DFT results

| Formula | Case | Functional | Remark | Common logarithm of the fraction of sites occupied by the intact molecule at equilibrium at 250 °C, disregarding reactions |
|---|---|---|---|---|
| amorphous SiO2 with 4.1 OH per nm² | bis(2,4-dimethylpentadienyl)ruthenium adsorbed on a full inhibitor layer of (dimethylamino)trimethylsilane (bound by SiMe3(NMe2) + H* → SiC3H9* + C2H7N; 2.8 per nm²), less one molecule per cell,, 1.45 nm² cell, gas at 10 Pa | transition-state theory on ωB97M-V//r2SCAN+rVV10 | not checked against measurements; one patch of a glass that a learned potential made; the slab has a lower form; with estimated vibrations | -7.7 |